1. Ag4(SO4)Te (space group P213): at 0 K, r2SCAN maximum clamped Pockels coefficient r^S 2.58 pm/V, best-direction ratio of clamped n³r to the dielectric constant along the field 3.59 pm/V, largest product of refractive index cubed and clamped Pockels coefficient 41.3 pm/V
2. Co2Si (space group Pnma): r2SCAN, with independent particles Im(ñ) of the film at 365 nm 2.22, thin-film refractive index (n) at λ = 365 nm 2.13